DFT results

1. H_i at the CoSi2(001)/Si(001) interface, 7-fold model, 0.84 × 10¹⁴ atoms per square centimeter: r2SCAN (remark: the contact is strongly strained; an idealized interface; this method failed its lab check) interface segregation energy E_seg with respect to bulk Si -1.88 eV, segregation energy E_seg from the CoSi2 interior -0.93 eV
2. CuAu(101) on Ti-ended TiB2(0001) (aluminium diboride structure): r²SCAN+rVV10 W_sep 4.19 J m⁻², work of adhesion (limited to the metal's work of cohesion) 2.81 J m⁻², contact angle (CA) 0 deg, equilibrium interfacial distance d0 2.21 Å
3. bilayer with PtSeTe on top of SnS2: r²SCAN+rVV10 (remark: unreliable, as it has next to no gap) adhesion energy 13.39 meV/Å^2, interlayer distance d 3.599 Å, interfacial dipole -0.272 eV
4. junction between CdSe0.5S0.5 and CdTe0.3125Se0.6875 grown on GaSb(001): HSE06+SOC conduction band step from CdSe0.5S0.5 to CdTe0.3125Se0.6875 0.071 eV, valence band step from CdTe0.3125Se0.6875 to CdSe0.5S0.5 -0.595 eV, theoretical band gap of CdSe0.5S0.5 1.612 eV, theoretical band gap of CdTe0.3125Se0.6875 1.088 eV